Calculated properties

[scalar-relativistic Hartree-Fock] Li–Ti pair (neutral atoms, isolated), most stable electronic state found, E = 0 for the dissociated atoms (remark: not checked against measurements): interaction energy (1.3 Å apart) = 7.381 eV, interaction energy (1.4 Å apart) = 5.619 eV, interaction energy (1.5 Å apart) = 4.451 eV, interaction energy (1.6 Å apart) = 3.625 eV, interaction energy (1.8 Å apart) = 2.476 eV, interaction energy (2 Å apart) = 1.593 eV
[B3LYP-D4/C-PCM] second intermediate in the aqueous cleavage of the Si-O bond of Si(OH)3-OAl(OH)3⁻ (a cluster model of a silicate of Al) by water (helped by H3PO4), 3 further explicit waters, etchant at 1 mol/L, associative path; at this point: adduct: Si-O distance (bond to the leaving group) = 1.854 Å
[r²SCAN+rVV10//rev-vdW-DF2] the reaction N2O* → N2* + O* on Mo(110) (remark: the same calculation in rev-vdW-DF2 missed its lab check; it probably has a faster way to split; no saddle, as the path falls straight to the products; a reactant or product has no intact minimum): energy of the proposed path's top relative to the gas-phase reactant = -3.25 eV
[ωB97M-V without VV10//ωB97X-D3(BJ)] gaseous IrBr3, name: iridium tribromide: dipole moment = 0.66 D
[scalar-relativistic ωB97M-V] Sr–In pair (neutral atoms, isolated), most stable electronic state found, E = 0 for the dissociated atoms (remark: not checked against measurements): interaction energy (0.3 Å apart) = 10982.3 eV, interaction energy (0.35 Å apart) = 7519.8 eV, interaction energy (0.4 Å apart) = 5259.1 eV, interaction energy (0.45 Å apart) = 3715.5 eV, interaction energy (0.5 Å apart) = 2712.4 eV, interaction energy (0.6 Å apart) = 1560.8 eV
[harmonic transition-state theory on RPBE//rev-vdW-DF2] reaction Ni(EtCp)* → Ni(cyclo[C(CHCH3)CHCHCHCH])* + H* on Ni-terminated δ-Ni2Si(100) (axes b < a < c) (remark: the barrier may be too low, as DFT didn't follow the whole path): log10 of the forward rate constant in s⁻¹ (200 °C) = 10.2, log10 of the forward rate constant in s⁻¹ (300 °C) = 10.7, log10 of the forward rate constant in s⁻¹ (400 °C) = 11.0, log10 of the backward rate constant in s⁻¹ (300 °C, per site at unit coverages) = 9.0
[PBEsol ΔSCF on r²SCAN+rVV10 geometries] hydroxylated (-111) surface of monoclinic HfO2 with 2.3 terminal and 2.3 bridging OH groups per nm², O atom (bonded to C and Si, and to Hf of the surface) of intact adsorbed SiMe3(OEt), surface coverage 0.76 nm⁻² (remark: its lab check passed, but had no case like this): core-level O 1s binding energy (from the vacuum level of the adsorbate-free surface, calibrated to one measured line) = 537.78 eV, core-level O 1s binding-energy shift (relative to the substrate's own line) = 2.44 eV
[LAK] η-MgZn2 [P63/mmc], r2SCAN structure: product ρλ of resistivity and mean free path (constant mean free path, along a) = 17.2 ×10⁻¹⁶ Ω m², product ρλ of resistivity and mean free path (constant mean free path, along c) = 17.9 ×10⁻¹⁶ Ω m², product ρλ of resistivity and mean free path (constant mean free path, from the conductivity's mean over directions) = 17.4 ×10⁻¹⁶ Ω m²
[PBE0-D3(BJ)//ωB97X-D3(BJ)] the gas-phase dissociation CF3CF=CHF → CHF=CF + CF3, parent molecule: (Z)-1,2,3,3,3-pentafluoropropene (remark: not checked against measurements): bond dissociation energy at 0 K = 4.51 eV
[transition-state theory on ωB97M-V//r²SCAN+rVV10] amorphous SiO2 with 4.1 OH/nm², reaction C4H12NSi* + H2 → C4H13NSi + H* at a full inhibitor layer of bis(dimethylamino)dimethylsilane (bound by SiMe2(NMe2)2 + H* → SiC4H12N* + C2H7N; 2.1 per nm²), supercell area 1.45 nm², p_gas = 10 Pa (remark: r2SCAN+rVV10 missed its lab check on layers' densities and losses; one patch of a glass that a learned potential made; the loss may only thin the layer; the slab has a lower form): log10 of the net rate per site in s⁻¹, ignoring competing reactions (150 °C) = -29.5, log10 of the net rate per site in s⁻¹, ignoring competing reactions (250 °C) = -23.3, log10 of the net rate per site in s⁻¹, ignoring competing reactions (350 °C) = -19.1, log10 of the net rate per site in s⁻¹, ignoring competing reactions (450 °C) = -16.1
[harmonic transition-state theory on optB88-vdW//rev-vdW-DF2] the reaction Al(N(CH3)2)3* + Ta(CH3)3Cl2* → Al(N(CH3)2)3Cl* + Ta(CH3)3Cl* on Al-terminated Al3Ta(110) (remark: the same calculation in rev-vdW-DF2 missed its lab check on barriers): log10 of the backward rate constant in s⁻¹ (300 °C, per site at unit coverages) = -3.0
[ωB97X-D3(BJ)] gas-phase reaction Si(CH3)3(N(CH3)2) + Si(OH)(OSiH3)3 → Si(OH)(CH3)3 + Si(OSiH3)3(N(CH3)2), second reactant: a molecular model of a lone silanol; surface modeled: silica: reaction entropy at 298 K and 1 bar = -6.2 J/(mol K), zero-point contribution to the reaction enthalpy = 0.1 kJ/mol